Calculations on a Cl substitutional on O in calcite-type magnesium carbonate (in the growth that favours it most) with r²SCAN with HSE06 band edges yield a defect formation energy ΔH$_{D}$,q (q = +1, E$_{F}$ = E$_{V}$) of 0.05 eV, a defect formation energy ΔH$_{D}$,q (q = 0, E$_{F}$ = E$_{V}$) of 4.58 eV and a defect formation energy ΔH$_{D}$,q (q = -1, E$_{F}$ = E$_{V}$) of 10.16 eV.